{"formula": "4H-silicon carbide", "case": "migration of the As interstitial, 3+ charge state", "xc": "RPA+ on r²SCAN's orbitals", "remark": "this method missed its lab check", "migration energy within the (0 0 1) plane [eV]": 2.09}